DFT results

[Hartree-Fock+SOC] monoclinic Ge2Bi2Te3Se3 in No. 8 (remark: doubtful: it includes the strain energy of another functional's geometry): energy relative to the composition-weighted average of GeBiTe3 and GeBiSe3 in their P-31m forms = 6.893 meV atom⁻¹